DFT results

HfTiS4 (hafnium titanium sulfide) (P2/m), isolated sheet, number of layers: 1 by PBE+D3(BJ) => ionization potential 6.0 eV
Cu6SnSi (copper tin silicide) (Pmm2) by RPBE => average DOS within approximately ±0.4 eV of the Fermi level 0.255 states/eV per atom
RbBSe3 (P21/c) by r2SCAN => minimum distance between any two atoms 2.046 Å
Ga3AlPAs3 (Cm), (010) surface, film thickness 9.9 Å by HSE06@PBE => theoretical E_gap 1.5 eV